[PBEsol] MgZnSiO₄ [Pmc2₁, #26], Ag_{Mg}, site fraction 1/4: net spin moment of the cell = 1 μB, largest spin moment on one atom = 0.378 μB
[PBEsol+SOC] Mg₆NiO₈ [Fm3̄m, #225], Mgᵢ×, cell size N_atoms = 30: net spin moment of the cell = 2 μB, largest spin moment on one atom = 0.775 μB, largest orbital moment on one atom, in size = 0.110 μB
[rVV10] CuMnBr6 [C2/m], Bi substituting for Cu, 1 in 4 (remark: doubtful): net spin moment of the cell = 10 μB
[HSE06] Y₂CdSe₄ [I4₁/amd, #141], Sb_{Se}, site fraction 1/16 (remark: doubtful): net spin moment of the cell = 1 μB
[r2SCAN] LaPS [Pnma, #62], Si_{P}, 6.25% Si substitution: net spin moment of the cell = 1 μB, largest spin moment on one atom = 0.164 μB
[r2SCAN] MgZn₆O₇ [R3m, #160], V_{Zn}× (site 1 of 6), cell size N_atoms = 42: net spin moment of the cell = 1.966 μB, largest spin moment on one atom = 0.363 μB
[PBEsol+D3] HP-clinoenstatite MgSiO₃, Sb_{Si}, site fraction 1/12: net spin moment of the cell = 1 μB, largest spin moment on one atom = 0.297 μB
[MVS] MnNiF₆ [R3̄, #148], Sn_{Mn}, site fraction 1/4: net spin moment of the cell = 16.99 μB, largest spin moment on one atom = 3.043 μB
[PBEsol] CsRbNa₂S₂ [P4mm, #99], Pb_{Na}, site fraction 1/8 (remark: doubtful: the moment doesn't fit the electron count, so bands are partly filled on this k-mesh): net spin moment of the cell = 0.778 μB, largest spin moment on one atom = 0.170 μB
[r2SCAN] CdHgS2 [P3m1], Bi substituting for S (next to 4 Cd), 1 in 16 (remark: doubtful: the moment doesn't fit the electron count, so bands are partly filled on this k-mesh): net spin moment of the cell = 0.685 μB, largest spin moment on one atom = 0.221 μB
[r2SCAN+D3(BJ)] CuSiO₃ [Pmma, #51], As_{Cu}, site fraction 1/6 (remark: not the ground state): net spin moment of the cell = 4 μB, largest spin moment on one atom = 0.695 μB
[r2SCAN] Li₂MnTeO₆ [R3, #146], P_{O} (site 2 of 2), 8.33% P substitution (remark: doubtful): net spin moment of the cell = 6.947 μB